Simulation summary

In2S3 (space group R-3c, no. 167), ε_[0001] = +1.5%, uniaxial by DFT (LDA) -> calculated smallest direct gap 0.395 eV; vs experiment: unstrained In2S3 (β, I41/amd): smallest direct gap = 2.03 eV (300 K, optical)
BaSCl (space group C2/m, no. 12) by sX-LDA -> calculated smallest direct gap 2.943 eV
C2H7N3O2 (space group P-1, no. 2), at a pressure of 2 GPa by HSEsol -> calculated smallest direct gap 5.026 eV
TaAlSr2O6 (space group P4/mmm, no. 123), P4/mmm configuration 2 prior to optimization by hybrid DFT (HSE06) -> calculated smallest direct gap 3.095 eV, energy per atom referenced to form 1 in space group P4/mmm 5.84 meV per atom
ZnBeO2 (space group I-42d, no. 122) by hybrid DFT (HSE06) -> calculated smallest direct gap 4.569 eV
α-GaAgO2, +2.25% isotropic strain within the (0001) plane by DFT (LDA) -> calculated smallest direct gap 1.768 eV; vs experiment: unstrained GaAgO2 (β, Pna21): band gap = 2.1 eV
Hg2Cu4SiGeS4Se4 (space group P1, no. 1), at a pressure of 2 GPa by BLYP -> calculated smallest direct gap 0.210 eV
C10H6N2O4 (space group P-1, no. 2) by HSE06+D3(BJ) -> calculated smallest direct gap 3.039 eV